Computed values

Formula, Symmetry, System, Method, Calculated band gap [eV]
sodium silver chloride NaAg2Cl3, I4/mmm, "(0 0 1) surface plane, 16.4 Å film", HSE06, 2.87